compound & symmetry & case & functional & remark & result \\
\hline
BiPd4As3 & #44 & (010) surface, 12.0-Å-thick slab & r2SCAN+SOC & - & work function 5.06 eV \\
Sn4Te5 & #164 & S_Te (site 1 of 3), 20% S doping & HSEsol & - & density of states within about 0.4 eV of the Fermi level 0.367 states/eV per atom \\
AgMg3Ba4 & #123 & Pb_Mg (14-fold site), site fraction 1/12 & r2SCAN meta-GGA & doubtful & substitution energy -1.54 eV \\
HgCu2SiSeTe3 & #8 & (010) surface, 12.8-Å-thick slab & HSEsol & doubtful: it includes the strain energy of another functional's geometry & surface energy 0.51 J/m² \\
NiHfSi3 & #65 & (010) surface, 10.1-Å-thick slab & HISS & - & calculated band gap 0.00 eV \\
FeRu5Sc6 & #12 & - & DFT (PBEsol) & - & density of states within about 0.4 eV of the Fermi level 0.943 states/eV per atom; spin polarisation near the Fermi level -31.03 %; largest spin moment on one atom 1.907 μB \\
ZrSi2 & C2/c & Pt substituting for Si (next to 4 Si and 4 Zr), 1 in 20 & r2SCAN meta-GGA & - & density of states within about 0.4 eV of the Fermi level 0.256 states/eV per atom \\
Ga3Zr5 & #140 & (101) surface, 11.9-Å-thick slab & r2SCAN meta-GGA & - & density of states within about 0.2 eV of the Fermi level 1.104 states/eV per atom \\
half-Heusler MgLiN & - & Pb_Li, site fraction 1/16 & HSE06 hybrid DFT & - & calculated gap between filled and empty levels 0.000 eV \\
NbHf2VC4 & #12 & - & DFT (PBEsol) & - & volume 11.0 Å³ per atom \\
CuSrF4 & #140 & O_F, site fraction 1/16 & B1WC & - & calculated widest gap near the Fermi level 2.372 eV; calculated gap between filled and empty levels 1.884 eV; net spin moment of the cell 3 μB; largest spin moment on one atom 0.768 μB \\
BaSrPdAg & F-43m & neutral Ba vacancy, 32-atom cell & r2SCAN+SOC & - & density of states within about 0.4 eV of the Fermi level 0.458 states/eV per atom \\
MgZn2S3 & Cmc21 & - & r2SCAN meta-GGA & - & volume 20.6 Å³ per atom \\
TiPSe & #71 & - & r2SCAN+SOC & - & calculated band gap 0.00 eV \\
Zr5C4N & #71 & - & PET-OMat-S (machine-learned potential) & - & lowest optical phonon at the zone centre (negative if imaginary) 133.4 cm⁻¹ \\
In6As5Sb & P-1 & Se substituting for As (site 2 of 3), 1 in 10 & HSE06 hybrid DFT & - & density of states within about 0.4 eV of the Fermi level 0.361 states/eV per atom \\
SnTi2PbO6 & #38 & Mn_Ti, site fraction 1/8 & DFT (PBEsol) & doubtful: it relaxed to a cell whose proportions differ from the given one's by over 8% & net spin moment of the cell 3 μB; largest spin moment on one atom 2.271 μB \\
Ag2Cu2Al3 & R3m & neutral Ag vacancy (next to 9 Ag and 3 Cu), 28-atom cell & DFT (PBEsol) & - & density of states within about 0.4 eV of the Fermi level 0.297 states/eV per atom \\
Y2NiZn & - & (110) film, about 10 Å thick, with Sc for the outermost Y & DFT (PBEsol) & - & density of states within about 0.2 eV of the Fermi level 0.834 states/eV per atom \\
KNa2P & Fm-3m & (110) surface, 10.1 Å film & PET-OMat-S (machine-learned potential) & - & surface energy 0.24 J/m² \\
Mg4In2N & I41/amd & neutral In vacancy, 28-atom cell & HSE06 hybrid DFT & - & density of states within about 0.4 eV of the Fermi level 0.195 states/eV per atom \\
BiPdCa & #216 & (110) surface, 11.8-Å-thick slab & vdW-DF-cx & - & density of states within about 0.2 eV of the Fermi level 0.626 states/eV per atom \\
CuPN2 & I-42d & - & HSE06 hybrid DFT & - & calculated widest gap near the Fermi level 3.290 eV; calculated gap between filled and empty levels 3.290 eV \\
Mo3GeSi5 & Imm2 & (010) surface, 9.6 Å film & DFT (PBEsol) & - & work function 4.77 eV \\
Sn2ZrS3Se3 & #156 & P_S (site 3 of 3), site fraction 1/12 & HSE06+D3(BJ) & - & calculated gap between filled and empty levels 0.315 eV; net spin moment of the cell 1 μB; largest spin moment on one atom 0.441 μB \\
Ni6Ti5Mg & #12 & Ta_Ti (site 2 of 3), site fraction 1/10 & rVV10 & - & density of states within about 0.4 eV of the Fermi level 1.068 states/eV per atom \\
GaAgPd2Sc4 & #166 & neutral Sc_Pd, 32-atom supercell, elemental reference states & SG4 & doubtful: it includes the strain energy of another functional's geometry & defect formation energy 2.02 eV \\
Al3Ga3NAs5 & #6 & neutral N_Ga (site 1 of 3), supercell size: 24 atoms & r2SCAN+D3(BJ) & - & density of states within about 0.4 eV of the Fermi level 0.073 states/eV per atom \\
Ag2Te3 & #71 & - & MS-PBEl & - & calculated band gap 0.00 eV \\
Al2Ag2Ba & #139 & (100) surface, 4.4-Å-thick slab & mBEEF & - & work function 2.95 eV \\
CoNi4Cu5 & C2/m & - & DFT (PBEsol) & - & density of states within about 0.2 eV of the Fermi level 1.022 states/eV per atom; spin polarisation near the Fermi level -61.55 %; shear modulus (Hill average) 76.89 GPa; Young's modulus (Hill average) 204.1 GPa; largest spin moment on one atom 1.692 μB; Poisson's ratio (Hill average) 0.328 \\
MoFe4 & I4/mmm & - & DFT (PBEsol) & - & volume 11.8 Å³ per atom \\